DFT results

DFT (PBEsol) run on AuBiO2 (C2/m), neutral Bi-on-Au antisite (site 2 of 2), 32-atom cell, from the pure elements (remark: doubtful) finished: formation energy = -0.13 eV
SevenNet-l3i5 (machine-learned potential) run on MoW₃S₆ (Pm) finished: bulk modulus = 96 GPa
DFT (PBEsol) run on K2NaRhH6 (P-3m1), neutral K vacancy, 30-atom cell, from the pure elements finished: formation energy = 3.31 eV
DFT (r2SCAN) run on La₃Zn₂Al(110) (P4/mmm), slab thickness = 7.8 Å finished: surface energy = 0.85 J/m²
DFT (PBEsol) run on La4O (R-3m), S substituting for O, 1 in 7 finished: substitution energy = 2.01 eV
r²SCAN+D3(BJ) run on O1-NiO2 (P-3m1), Cu substituting for Ni, 1 in 9 finished: substitution energy = 2.34 eV
PET-MAD-S 1.6 (machine-learned potential) run on Ti₃AlCu₁₂ (Fmm2) finished: shear modulus (Hill average) = 53.99 GPa, Young's modulus (Hill average) = 143.2 GPa, highest zone-centre vibration of the computed cell = 294.4 cm⁻¹, energy of mixing from TiCu3 and AlCu3 in the Pmmn structure = 26.86 meV/atom, Poisson's ratio (Hill average) = 0.326, longitudinal speed of sound in a polycrystal = 5.192 km/s
rev-vdW-DF2 run on HfRh₆Ga (P4/mmm), point defect Oᵢ (q = 0), 32-atom cell, μ_i = μ_i(pure element) (remark: doubtful: it includes the strain energy of another functional's geometry) finished: formation energy = -1.16 eV
r²SCAN+SOC run on Sr₂TiTaO₆ (Fm3̄m), point defect Sr_Ti (q = 0), 40-atom cell, μ_i = μ_i(pure element) finished: formation energy = 5.02 eV
GW (G₀W₀@r²SCAN) run on CsCoC₄O₄ (I4̄), point defect V_C (q = 0), 40-atom host supercell finished: theoretical widest gap near the Fermi level = 4.787 eV, theoretical gap between filled and empty levels = 4.787 eV
DFT (PBEsol) run on ZnCd3Hg4Te8 (Cm) finished: energy of mixing from CdHgTe2 and ZnHgTe2 in the P3m1 structure = 0.995 meV/atom
hybrid DFT (HSE06) run on MgPbF6 (R-3), In substituting for Pb, 1 in 4 (remark: doubtful: it includes the strain energy of another functional's geometry) finished: substitution energy = 1.54 eV
hybrid DFT (HSE06) run on CaMg₅As₄ (P3̄m1) finished: theoretical widest gap near the Fermi level = 1.612 eV, theoretical gap between filled and empty levels = 1.612 eV
DFT (PBEsol) run on Co5Ni3Si4 (Pm), Ge substituting for Si (site 4 of 4), 1 in 8 finished: density of states within about 0.4 eV of the Fermi level = 0.846 states/eV per atom
vdW-DF2 run on Co₃PdNi₂(112̄0) (P6̄m2), slab thickness = 7.6 Å finished: density of states within about 0.2 eV of the Fermi level = 1.304 states/eV per atom, spin polarisation near the Fermi level = -80.16 %, largest spin moment on one atom = 1.915 μB
PET-OMat-S (machine-learned potential) run on ScAl2 (Cmmm), neutral Al interstitial, 72-atom cell, Al-rich finished: formation energy = 2.47 eV
hybrid DFT (HSE06) run on IrAg₂Zn₈(001) (Immm), slab thickness = 11.3 Å (remark: doubtful: it includes the strain energy of another functional's geometry) finished: surface energy = 0.92 J/m²
MACE-MPA-0 (machine-learned potential) run on K₆O₂Se(112̄0) (P3̄1m), slab thickness = 3.4 Å finished: surface energy = 0.26 J/m²
HISS run on BaIrAs₂, slab model of the (001) surface, ca. 11 Å thick, in the ordered crystal's own setting, outermost Ir sites occupied by Co finished: theoretical band gap = 0.00 eV
DFT (r2SCAN) run on Zn6S3Se2Te (Cm), Sb substituting for S (site 2 of 3), 1 in 9 finished: net spin moment of the cell = 0.942 μB, largest spin moment on one atom = 0.232 μB
DFT (PBEsol) run on Ba₂LaAg₆, slab model of the (101̄0) surface, approximately 7 Å in thickness, {11-20}-oriented in the parent hexagonal frame, gold in place of the outermost silver finished: work function = 2.93 eV
PBEsol+D3(BJ) run on chalcopyrite cadmium germanium diphosphide (I4̄2d), point defect Sn_Ge, 1 out of 8 (remark: doubtful: it includes the strain energy of another functional's geometry) finished: substitution energy = 0.14 eV
HISS run on Sr₄CaO₅(110) (I4/m), slab thickness = 22.6 Å finished: theoretical band gap = 3.90 eV
DFT (PBEsol) run on SrCaNH (Imma) finished: volume = 17.4 Å³ per atom